We ran r2SCAN on r2SCAN+rVV10 geometries on a surface Ti atom (bonded to 5 N, and to C of the adsorbate; 0.1 Å below the adsorbate-free surface's top heavy atom) beside intact adsorbed CF2 on bare TiN(100) (coverage 0.86 per nm²) and found that its net Bader charge of the titanium atom in the ground state is 1.84 e and its Ti Bader charge (core-hole state, incl. hole charge) is 1.46 e.
We ran r2SCAN on r2SCAN+rVV10 geometries on a surface Ti atom (bonded to 5 O, and to Cl of the adsorbate; 0.8 Å below the adsorbate-free surface's top heavy atom) beside intact adsorbed HCl on bare (101) surface of anatase TiO2 (surface coverage 0.86 nm⁻²) and found that its net Bader charge of the titanium atom in the ground state is 2.27 e and its Ti Bader charge (core-hole state, incl. hole charge) is 2.07 e.